DFT results

gas-phase ligand exchange MoCp(CO)2(NO) + AlH3 → MoH(CO)2(NO) + AlH2Cp; ωB97X-D3(BJ); reaction entropy ΔSr (298 K, 1 bar) 47.9 J/(mol K); ΣZPE(products) − ΣZPE(reactants) -2.2 kJ/mol
gas-phase insertion pathway from WF6 + SiH2 to W(SiH2F)F5; ωB97X-D3(BJ); reaction entropy ΔSr (298 K, 1 bar) -129.4 J/(mol K); ΣZPE(products) − ΣZPE(reactants) 16.8 kJ/mol
homogeneous gas reaction in which SiCl4 and AlH(CH3)2 swap ligands to yield SiHCl3 and Al(CH3)2Cl; ωB97X-D3(BJ); reaction entropy ΔSr (298 K, 1 bar) 15.0 J/(mol K); ΣZPE(products) − ΣZPE(reactants) 6.2 kJ/mol
protolysis reaction PtCl2(CO)2(g) + HN(CH3)2(g) → Pt(N(CH3)2)Cl(CO)2(g) + HCl(g); ωB97X-D3(BJ); reaction entropy ΔSr (298 K, 1 bar) -25.9 J/(mol K); ΣZPE(products) − ΣZPE(reactants) -13.7 kJ/mol
gas-phase oxidative addition Mo(CH2CHCH2)Cp(CO) + H2O → MoH(CH2CHCH2)Cp(OH)(CO); ωB97X-D3(BJ); reaction entropy ΔSr (298 K, 1 bar) -166.3 J/(mol K); ΣZPE(products) − ΣZPE(reactants) 8.3 kJ/mol
protonolysis reaction Ni(CH2CHCH2)2(g) + HCOOH(g) → Ni(CH2CHCH2)(HCOO)(g) + CH3CHCH2(g); ωB97X-D3(BJ); reaction entropy ΔSr (298 K, 1 bar) 18.8 J/(mol K); ΣZPE(products) − ΣZPE(reactants) -1.1 kJ/mol
the gas-phase ligand exchange PtCl2(CO)2 + Al(CH3)3 → Pt(CH3)Cl(CO)2 + Al(CH3)2Cl; ωB97X-D3(BJ); reaction entropy ΔSr (298 K, 1 bar) 11.9 J/(mol K); ΣZPE(products) − ΣZPE(reactants) 5.1 kJ/mol
gas-phase reaction SiCl(CH3)3 + Si(CH3)(OSiH3)3 → Si(CH3)4 + SiCl(OSiH3)3, second reactant: a molecular model of a methyl; surface modeled: a low-k organosilicate; ωB97X-D3(BJ); reaction entropy ΔSr (298 K, 1 bar) 11.1 J/(mol K); ΣZPE(products) − ΣZPE(reactants) -2.0 kJ/mol